AlInN$_2$ in I$\bar{4}$2d, no. 122 was studied in DFT (PBEsol), where its elastic-constant Debye temperature T$_D$ equals 549.0 K. CuRu$_2$ in P$\bar{3}$m1, no. 164 was studied in DFT (PBEsol), where its elastic-constant Debye temperature T$_D$ equals 460.5 K. Within DFT (PBEsol), CdZnO$_2$ in P4/mmm, no. 123 is found to have an elastic-constant Debye temperature T$_D$ of 398.2 K. Within DFT (PBEsol), Al$_4$P$_3$Sb in R3m, no. 160 is found to have an elastic-constant Debye temperature T$_D$ of 416.2 K. AlGaBAs$_3$ in P3m1, no. 156 was studied in DFT (PBEsol), where its elastic-constant Debye temperature T$_D$ equals 401.0 K. Within DFT (LDA), Al$_2$NP in P$\bar{4}$m2, no. 115 is found to have an elastic-constant Debye temperature T$_D$ of 641.0 K. Within DFT (PBEsol), yttrium monotelluride in P$\bar{6}$m2, no. 187 is found to have an elastic-constant Debye temperature T$_D$ of 267.1 K. L10 ZnPt (under 7.5 GPa pressure) was studied in DFT (PBEsol), where its elastic-constant Debye temperature T$_D$ equals 323.3 K. Within DFT (PBEsol), InSc$_2$N$_3$ in Immm, no. 71 is found to have an elastic-constant Debye temperature T$_D$ of 679.6 K. Within DFT (PBEsol), PbHCl in P4/nmm is found to have an elastic-constant Debye temperature T$_D$ of 219.5 K. NiCuAl in P3m1 was studied in DFT (r2SCAN), where its elastic-constant Debye temperature T$_D$ equals 429.8 K. Cu$_2$InSb in P$\bar{6}$m2, no. 187 was studied in DFT (r2SCAN), where its elastic-constant Debye temperature T$_D$ equals 267.7 K. Within DFT (PBEsol), AlPtRuNb in P4mm, no. 99 is found to have an elastic-constant Debye temperature T$_D$ of 375.9 K. In2ScN3 in P-3m1 was studied in DFT (PBE), where its elastic-constant Debye temperature T$_D$ equals 538.4 K. Measurements on unstrained GaN (wurtzite, P63mc) find a Debye temperature of 600 K. Within DFT (PBEsol), wurtzite gallium nitride (-3% axial strain in the [0001] direction) is found to have an elastic-constant Debye temperature T$_D$ of 612.0 K. AuCuSn2 in P-3m1 was studied in DFT (r2SCAN), where its elastic-constant Debye temperature T$_D$ equals 218.2 K. YGa2 in P6/mmm was studied in DFT (PBEsol), where its elastic-constant Debye temperature T$_D$ equals 371.3 K. Within DFT (PBEsol), AlRuWTi in F$\bar{4}$3m, no. 216 is found to have an elastic-constant Debye temperature T$_D$ of 343.2 K. Sn$_4$Sb$_3$As in Pm$\bar{3}$m, no. 221 was studied in PET-OMAD-S (machine-learned potential), where its elastic-constant Debye temperature T$_D$ equals 216.0 K. Within DFT (PBEsol), Zn$_2$SeO in P$\bar{4}$m2, no. 115 is found to have an elastic-constant Debye temperature T$_D$ of 301.6 K. GaSrGeH in P3m1, no. 156 was studied in DFT (PBEsol), where its elastic-constant Debye temperature T$_D$ equals 355.8 K. MoTiN$_2$ in P$\bar{6}$m2, no. 187 was studied in DFT (PBEsol), where its elastic-constant Debye temperature T$_D$ equals 755.3 K. As measured, Pt (Fm-3m) has a Debye temperature of 240 K (calorimetric, low-temperature limit). Within BLYP, face-centered cubic platinum is found to have an elastic-constant Debye temperature T$_D$ of 169.2 K. CuRuTa$_2$ in P4mm, no. 99 was studied in DFT (PBEsol), where its elastic-constant Debye temperature T$_D$ equals 340.4 K.